Calculated properties

[r²SCAN molecular dynamics] (-111) facet of monoclinic HfO₂ with an added HBr loading of 0.8 per nm² on the formerly bare surface, recoil ejection of HfBr from the surface, kick along the outward normal to the group HfBr as a whole with ligands that it shared with its neighbours, which has 6 Hf-O and 2 Br-Hf bonds to the surface and whose Hf lies 2.03 Å below the highest atom, 1.31 nm² cell at 0 K, one trajectory after a recoil of 22.89 eV, the departing fragment being the kicked atoms with any ligands that hung on them, less any that have broken away: rise of the departing fragment (at 13.3 fs) = 0.54 Å, rise of the departing fragment (at 26.8 fs) = 1.05 Å, rise of the departing fragment (at 40.3 fs) = 1.51 Å, rise of the departing fragment (at 56.8 fs) = 2.03 Å, rise of the departing fragment (at 74.8 fs) = 2.54 Å, rise of the departing fragment (at 94.3 fs) = 3.01 Å